Formula, Space group, System, Method, Average distance between Ge and its 5 nearest neighbours [Å]
CaCoAuSiGe, Imm2, "(1,1) superlattice", PBEsol, 2.486